With GGA-PBEsol, we obtain for Ta_Ir at the 60° 1/2⟨110⟩ dislocation in Ir (iridium) (No. 225) (b = 1/2⟨110⟩, line direction ⟨110⟩, slip plane (111), defect spacing of 8.1 Å along the line) a Löwdin charge on Ta at the dislocation core of 0.14 e, a distance of the lowest-energy site from the dislocation core centre of 1.5 Å and an excess Voronoi volume of the lowest-energy site, evaluated in the undecorated dislocation core of 5.9 %.